Computed values

Formula  Symmetry  Functional  Electron occupation of the 3p subshell per sulfur atom  Centroid of the occupied S 3p PDOS (E_VBM = 0) [eV]
monoclinic manganous thiocyanate (Mn(SCN)2)  C2/m, No. 12  r2SCAN+rVV10  4.3  -3.40